Crystal & Space group & Case & Theory & Remark & Hole effective mass (harmonic mean over directions) [mₑ] \\
\hline
delafossite CuRhO2 & R-3m & -1.6% uniaxial strain along [1-100] & DFT (PBEsol) & doubtful & 1.861 \\